First-principles data

formula, symmetry, theory, reflectance (450 nm) [%], reflectance (550 nm) [%], reflectance (633 nm) [%], reflectance (650 nm) [%]
C3N3Ti8Zn2, No. 164, DFT-r2SCAN, 48, 50, 51, 51